Calculated properties

F-terminated m-HfO2(-111) (18.3 F nm⁻²), surface Hf atom (bonded to 4 F and 4 O; 2.2 Å below the adsorbate-free surface's top heavy atom) beside intact adsorbed W(CO)6, adsorption density 0.76 nm⁻²
functional: r2SCAN ΔSCF on r2SCAN+rVV10 geometries
remark: its lab check passed, but had no case like this; the surface is metastable, as it has a lower form; a bond of the surface opens; less sure for a transition metal in a compound
initial-state part of the Hf 4f7/2 shift (relative to the substrate's own line): 0.65 eV